DFT results

Formula & Method & Remark & Percentage of Ga atoms with coordination number 4 [%] & Percentage of Ga atoms with coordination number 5 [%] & Percentage of Ga atoms with coordination number 6 [%] \\
\hline
amorphous In-Ga-Sn oxide (In:Ga:Sn = 1:1:1) & DFT-r2SCAN & a learned potential made the glass; not checked against measurements & 59 & 38 & 4 \\
amorphous Ga2O3 & DFT-r2SCAN & a learned potential made the glass & 47 & 46 & 7 \\
amorphous In-Ga-Zn oxide (In:Ga:Zn = 1:1:2) & DFT-r2SCAN & a learned potential made the glass & 86 & 12 & 1 \\
amorphous In_3Ga_2Zn_1O_x & DFT-r2SCAN & a learned potential made the glass & 64 & 34 & 3 \\